Calculated properties

HSE06 on r2SCAN geometries predicts that an O atom (bonded to 2 In and 2 Ga; 3.52 Å from the defect) at interstitial H (charge -1; as a hydroxyl; nearest metals Ga at 2.6 Å, In at 2.7 Å, In at 2.8 Å, In at 3.0 Å and In at 3.4 Å) in amorphous phase of In-Ga-Zn-O with 3:2:1 cation stoichiometry (remark: such values missed their lab check; a learned potential made the glass; it may ionize in a larger cell; metals trap two of the electrons, and in HSE06 such forms are almost never as stable as charge +1) has a C_Q(¹⁷O) of -2.37 MHz. LAK on r2SCAN geometries gives an O atom (bonded to 1 In, 1 Ga and 1 Zn; 3.54 Å from the defect) at interstitial H (charge -1; as H on metal; nearest metals Ga at 1.8 Å, In at 1.9 Å, Ga at 2.6 Å, In at 2.8 Å and Zn at 3.5 Å) in InGaZnO4 quenched into the amorphous state at 3 K ps⁻¹ (remark: such values missed their lab check; a learned potential made the glass; usually not the lowest form at this charge; includes a lasting rearrangement of the glass) a C_Q(¹⁷O) of 4.84 MHz. HSE06 on r2SCAN geometries predicts that an O atom (bonded to 2 Ga and 1 Zn at 1.79 to 1.97 Å) in amorphous gallium-zinc oxide (2:1 Ga:Zn) (pristine structure from quench run 7) (remark: such values missed their lab check; a learned potential made the glass; the sign means little, as η is near 1) has a C_Q(¹⁷O) of 5.36 MHz. DFT-r2SCAN predicts that an O atom (bonded to 2 Ga and 1 Zn at 1.87 to 2.04 Å) in amorphous In-Ga-Zn oxide (In:Ga:Zn = 1:4:1) (defect-free, quenched sample 5) (remark: such values missed their lab check; a learned potential made the glass) has a C_Q(¹⁷O) of -3.40 MHz and an asymmetry ηQ of the quadrupole coupling tensor of 0.48. HSE06 on r2SCAN geometries gives an O atom (bonded to 4 Ga at 1.83 to 2.10 Å) in amorphous indium-gallium oxide (1:2 In:Ga) (pristine structure from quench run 8) (remark: such values missed their lab check; a learned potential made the glass) a C_Q(¹⁷O) of -2.93 MHz. DFT-r2SCAN predicts that an O atom (bonded to 2 In and 1 Ga at 1.81 to 2.18 Å) in amorphous indium-gallium oxide (2:1 In:Ga) (pristine structure from quench run 3) (remark: such values missed their lab check; a learned potential made the glass) has a C_Q(¹⁷O) of 5.30 MHz and an asymmetry ηQ of the quadrupole coupling tensor of 0.05. HSE06 on r2SCAN geometries predicts that an O atom (neighbours Ga at 1.83 Å (which has 4 O), In at 2.06 Å (5 O), In at 2.26 Å (5 O); 3.36 Å from the defect) at an O vacancy with one H 3.7 Å away (charge -1; as H on metal; the missing O was bonded to 1 In and 2 Ga; the metals nearest to the vacant site are In at 1.5 Å, In at 2.0 Å, In at 2.4 Å, In at 3.3 Å and Ga at 3.3 Å) in amorphous indium-gallium oxide (1:1 In:Ga) (remark: such values missed their lab check; a learned potential made the glass; it may ionize in a larger cell; metals trap two of the electrons, and in HSE06 such forms are almost never as stable as charge +1) has a C_Q(¹⁷O) of 4.27 MHz and an asymmetry ηQ of the quadrupole coupling tensor of 0.58. LAK on r2SCAN geometries predicts that an O atom (bonded to 2 In, 1 Ga and 1 Zn; 3.04 Å from the defect) at interstitial H (charge -1; as H on metal; nearest metals In at 1.9 Å, In at 2.1 Å, Zn at 2.7 Å, Zn at 2.9 Å and In at 3.1 Å) in amorphous In-Ga-Zn oxide (In:Ga:Zn = 5:1:6) (remark: such values missed their lab check; a learned potential made the glass; usually not the lowest form at this charge) has a C_Q(¹⁷O) of -2.04 MHz. HSE06 on r2SCAN geometries predicts that an O atom (bonded to 3 In and 1 Zn; 3.88 Å from the defect) at an O vacancy (charge +2; the missing O was bonded to 2 In and 2 Zn; nearest metals Zn at 2.1 Å, In at 2.3 Å, In at 2.3 Å, Zn at 2.4 Å and Zn at 3.5 Å) in amorphous phase of In-Ga-Zn-O with 2:1:3 cation stoichiometry (remark: such values missed their lab check; a learned potential made the glass) has a C_Q(¹⁷O) of -1.82 MHz. HSE06 on r2SCAN geometries gives an O atom (bonded to 1 In, 1 Ga and 2 Zn at 1.85 to 2.18 Å) in amorphous phase of In-Ga-Zn-O with 2:1:1 cation stoichiometry (pristine structure from quench run 8) (remark: such values missed their lab check; a learned potential made the glass; the sign means little, as η is near 1) a C_Q(¹⁷O) of 4.00 MHz. HSE06 on r2SCAN geometries gives an O atom (bonded to 3 In and 1 Zn at 2.09 to 2.21 Å) in amorphous indium-zinc oxide (2:1 In:Zn) (pristine structure from quench run 5) (remark: such values missed their lab check; a learned potential made the glass) a C_Q(¹⁷O) of 2.66 MHz. DFT-r2SCAN gives an O atom (bonded to 3 Ga at 1.85 to 1.98 Å) in amorphous indium-gallium oxide (1:5 In:Ga) (pristine structure from quench run 8) (remark: such values missed their lab check; a learned potential made the glass) a C_Q(¹⁷O) of 5.24 MHz and an asymmetry ηQ of the quadrupole coupling tensor of 0.67. DFT-r2SCAN gives an O atom (bonded to 1 Ga and 3 Zn; 3.33 Å from the defect) at interstitial H (charge +1; as a hydroxyl; nearest metals Ga at 2.2 Å, Ga at 2.4 Å, Zn at 2.5 Å, Zn at 2.7 Å and Zn at 2.9 Å) in amorphous gallium-zinc oxide (1:2 Ga:Zn) (remark: such values missed their lab check; a learned potential made the glass) a C_Q(¹⁷O) of -2.95 MHz and an asymmetry ηQ of the quadrupole coupling tensor of 0.36. LAK on r2SCAN geometries gives an O atom (bonded to 4 Zn; 2.91 Å from the defect) at interstitial H (charge +1; as a hydroxyl; nearest metals Zn at 2.5 Å, Zn at 2.6 Å, Zn at 2.6 Å, Zn at 2.7 Å and Zn at 2.9 Å) in amorphous indium-zinc oxide (1:2 In:Zn) (remark: such values missed their lab check; a learned potential made the glass) a C_Q(¹⁷O) of -3.46 MHz. HSE06 on r2SCAN geometries predicts that an O atom (bonded to 1 In and 3 Zn; 2.70 Å from the defect) at an O vacancy (charge +2; the missing O was bonded to 2 In and 2 Zn; nearest metals Zn at 2.3 Å, Zn at 2.4 Å, In at 2.5 Å, In at 2.6 Å and Zn at 2.9 Å) in amorphous In-Zn oxide (In:Zn = 1:3) (remark: such values missed their lab check; a learned potential made the glass) has a C_Q(¹⁷O) of 1.97 MHz. HSE06 on r2SCAN geometries gives an O atom (bonded to 4 In; 3.84 Å from the defect) at an O vacancy holding two H (charge 0; as two H on metals; the missing O was bonded to 3 In; nearest metals In at 2.0 Å, In at 2.3 Å, In at 2.5 Å, Zn at 2.9 Å and In at 3.4 Å) in amorphous indium-zinc oxide (5:1 In:Zn) (remark: such values missed their lab check; a learned potential made the glass) a C_Q(¹⁷O) of 2.58 MHz. DFT-r2SCAN predicts that an O atom (bonded to 2 Ga and 1 Zn at 1.83 to 1.92 Å) in amorphous phase of In-Ga-Zn-O with 1:2:1 cation stoichiometry (pristine structure from quench run 5) (remark: such values missed their lab check; a learned potential made the glass) has a C_Q(¹⁷O) of -4.20 MHz and an asymmetry ηQ of the quadrupole coupling tensor of 0.83. HSE06 on r2SCAN geometries gives an O atom (bonded to 2 Ga and 1 Zn; 3.24 Å from the defect) at an O vacancy (charge +2; the missing O was bonded to 2 Ga and 2 Zn; nearest metals Ga at 1.9 Å, Zn at 2.2 Å, Zn at 2.3 Å, Ga at 3.3 Å and Zn at 3.6 Å) in amorphous gallium-zinc oxide (1:1 Ga:Zn) (remark: such values missed their lab check; a learned potential made the glass; includes a lasting rearrangement of the glass) a C_Q(¹⁷O) of 5.57 MHz. DFT-r2SCAN predicts that an O atom (bonded to 1 Ga and 2 Zn at 1.81 to 1.96 Å) in amorphous gallium-zinc oxide (1:5 Ga:Zn) (pristine structure from quench run 4) (remark: such values missed their lab check; a learned potential made the glass) has a C_Q(¹⁷O) of 4.60 MHz and an asymmetry ηQ of the quadrupole coupling tensor of 0.88. LAK on r2SCAN geometries gives an O atom (bonded to 3 Ga; 2.87 Å from the defect) at an O vacancy (charge +2; the missing O was bonded to 3 Ga; nearest metals Ga at 1.9 Å, Ga at 2.2 Å, Ga at 2.9 Å, Ga at 3.0 Å and Ga at 3.2 Å) in Ga2O3 in the amorphous phase (remark: such values missed their lab check; a learned potential made the glass; includes a lasting rearrangement of the glass) a C_Q(¹⁷O) of 6.16 MHz. DFT-r2SCAN gives an O atom (bonded to 3 Ga and 1 Zn; 3.37 Å from the defect) at interstitial H (charge -1; as a hydroxyl; nearest metals Zn at 2.2 Å, Ga at 2.6 Å, Ga at 2.7 Å, Ga at 2.8 Å and Ga at 2.9 Å) in amorphous gallium-zinc oxide (5:1 Ga:Zn) (remark: such values missed their lab check; a learned potential made the glass; metals trap two of the electrons; includes a lasting rearrangement of the glass) a C_Q(¹⁷O) of -3.18 MHz and an asymmetry ηQ of the quadrupole coupling tensor of 0.75. LAK on r2SCAN geometries predicts that an O atom (bonded to 2 Ga and 1 Zn; 3.13 Å from the defect) at interstitial H (charge -1; as a hydroxyl; nearest metals Ga at 2.4 Å, Zn at 2.6 Å, In at 2.8 Å, Ga at 3.0 Å and Ga at 3.1 Å) in amorphous In-Ga-Zn oxide (In:Ga:Zn = 2:3:1) (remark: such values missed their lab check; a learned potential made the glass; metals trap two of the electrons, and in HSE06 such forms are almost never as stable as charge +1; includes a lasting rearrangement of the glass) has a C_Q(¹⁷O) of 4.58 MHz. HSE06 on r2SCAN geometries gives an O atom (bonded to 1 In and 2 Ga; 2.75 Å from the defect) at an O vacancy holding two H (charge 0; as two H on metals; the missing O was bonded to 4 In; nearest metals In at 2.1 Å, In at 2.2 Å, In at 2.5 Å, In at 2.5 Å and Ga at 3.6 Å) in amorphous phase of In-Ga-Zn-O with 3:1:2 cation stoichiometry (remark: such values missed their lab check; a learned potential made the glass) a C_Q(¹⁷O) of 5.96 MHz. DFT-r2SCAN gives an O atom (bonded to 4 Zn; 3.54 Å from the defect) at an O vacancy holding one H (charge +1; as H on metal; the missing O was bonded to 1 In and 3 Zn; nearest metals Zn at 2.1 Å, Zn at 2.2 Å, Zn at 2.4 Å, In at 2.4 Å and Zn at 3.1 Å) in amorphous In-Zn oxide (In:Zn = 1:5) (remark: such values missed their lab check; a learned potential made the glass; the sign means little, as η is near 1) a C_Q(¹⁷O) of 2.01 MHz and an asymmetry ηQ of the quadrupole coupling tensor of 0.97. HSE06 on r2SCAN geometries predicts that an O atom (bonded to 2 In and 1 Ga; 3.92 Å from the defect) at an O vacancy (charge 0; the missing O was bonded to 4 In; nearest metals In at 1.8 Å, In at 2.0 Å, In at 2.4 Å, In at 2.7 Å and In at 3.6 Å) in amorphous phase of In-Ga-Zn-O with 4:1:1 cation stoichiometry (remark: such values missed their lab check; a learned potential made the glass; it may ionize in a larger cell) has a C_Q(¹⁷O) of 3.97 MHz. DFT-r2SCAN predicts that an O atom (bonded to 1 In, 1 Ga and 2 Zn; 3.15 Å from the defect) at interstitial H (charge -1; as H on metal; nearest metals Zn at 1.7 Å, Zn at 1.8 Å, Zn at 1.9 Å, Zn at 2.4 Å and Ga at 3.1 Å) in amorphous phase of In-Ga-Zn-O with 1:3:6 cation stoichiometry (remark: such values missed their lab check; a learned potential made the glass; usually not the lowest form at this charge; includes a lasting rearrangement of the glass) has a C_Q(¹⁷O) of -2.42 MHz and an asymmetry ηQ of the quadrupole coupling tensor of 0.75. LAK on r2SCAN geometries predicts that an O atom (neighbours Zn at 1.88 Å (which has 3 O), Zn at 2.05 Å (5 O), In at 2.07 Å (4 O); H at 2.26 Å; 2.26 Å from the defect) at an O vacancy with one H 3.8 Å away (charge -1; as H on metal; the missing O was bonded to 1 Ga and 2 Zn; the metals nearest to the vacant site are In at 1.6 Å, In at 1.8 Å, Zn at 1.9 Å, Zn at 3.5 Å and In at 3.6 Å) in amorphous phase of In-Ga-Zn-O with 5:1:3 cation stoichiometry (remark: such values missed their lab check; a learned potential made the glass; it may ionize in a larger cell; metals trap two of the electrons, and in HSE06 such forms are almost never as stable as charge +1) has a C_Q(¹⁷O) of 4.49 MHz and an asymmetry ηQ of the quadrupole coupling tensor of 0.64. HSE06 on r2SCAN geometries predicts that an O atom (bonded to 2 In and 2 Zn at 1.97 to 2.36 Å) in amorphous indium-zinc oxide (1:1 In:Zn) (pristine structure from quench run 6) (remark: such values missed their lab check; a learned potential made the glass) has a C_Q(¹⁷O) of 2.97 MHz. HSE06 on r2SCAN geometries gives an O atom (bonded to 1 Ga and 2 Zn; 3.50 Å from the defect) at an O vacancy (charge 0; the missing O was bonded to 2 Ga and 1 Zn; nearest metals Ga at 1.5 Å, Ga at 1.6 Å, Zn at 1.9 Å, Ga at 3.5 Å and Zn at 3.5 Å) in amorphous phase of In-Ga-Zn-O with 1:3:2 cation stoichiometry (remark: such values missed their lab check; a learned potential made the glass) a C_Q(¹⁷O) of 4.37 MHz. DFT-r2SCAN predicts that an O atom (neighbours Ga at 1.88 Å (which has 4 O), In at 2.09 Å (5 O), In at 2.15 Å (5 O); 2.45 Å from the defect) at an O vacancy holding one H (charge +1; as H on metal; the missing O was bonded to 3 In and 1 Ga; nearest metals Ga at 1.8 Å, In at 2.2 Å, In at 2.3 Å, In at 2.8 Å and Ga at 3.4 Å) in amorphous indium-gallium oxide (3:1 In:Ga) (remark: such values missed their lab check; a learned potential made the glass) has a C_Q(¹⁷O) of 5.79 MHz and an asymmetry ηQ of the quadrupole coupling tensor of 0.40.